At the HSE06 level, SrGeTeO6 (P312, trigonal) shows a theoretical E_gap of 5.13 eV.